First-principles data

orthorhombic Ti₃NbMo₅ (space group No. 44) was studied in PET-MAD-S 1.6 (machine-learned potential), where its formation energy equals -0.11 eV/atom.

monoclinic RbNaPb₂SbAs (space group No. 8) was studied in PET-MAD-S 1.6 (machine-learned potential), where its formation energy equals -0.41 eV/atom.

Within PBEsol, monoclinic NbMoW₄CN₅ (space group No. 6) is found to have a formation energy of -0.51 eV/atom.

Within N12, orthorhombic KNOF₂ (space group No. 62) (remark: doubtful: it includes the strain energy of another functional's geometry) is found to have a formation energy of -1.33 eV/atom.

MgPb3Sn2Se6 (space group P3m1) was studied in BEEF-vdW, where its formation energy equals -0.63 eV/atom.

A sheet of WMo2S5Te (space group Cm) (1 layer) was studied in rVV10, where its formation energy equals -0.70 eV/atom.

Within r2SCAN, a two-dimensional crystal of monoclinic TaSn₃S₈ (space group No. 12) (1L nanosheet) (remark: doubtful: it includes the strain energy of another functional's geometry) is found to have a formation energy of -0.65 eV/atom.

YSc2WHf3N8 (space group C2/m) was studied in r2SCAN, where its formation energy equals -1.78 eV/atom.

Within HSE06, tetragonal CsTlSe₂ (space group No. 140) is found to have a formation energy of -0.75 eV/atom.

Within PBEsol, monoclinic Pb₄Zn₃SnSe₄Te₄ (space group No. 12) is found to have a formation energy of -0.30 eV/atom.

Within optB88-vdW, Ba12Al2Zn (space group I4/m) (remark: doubtful: it includes the strain energy of another functional's geometry) is found to have a formation energy of -0.04 eV/atom.

Within PBEsol, tetragonal La₅Ag₃ (space group No. 123) is found to have a formation energy of -0.16 eV/atom.